Computed values

| Formula | Case | Method | Remark | Initial-state part of the Si 2p3/2 shift (relative to Si bonded to 2 H and 2 I in gaseous SiH2I2) [eV] |
|---|---|---|---|---|
| bare Si(100), with buckled dimers (p(2×2)) | Si atom (bonded to 2 H and 2 I) of intact adsorbed SiH2I2, coverage 0.85 per nm² | r2SCAN ΔSCF on r2SCAN+rVV10 geometries | not checked against measurements; at best metastable, as a reacted form is lower | 0.87 |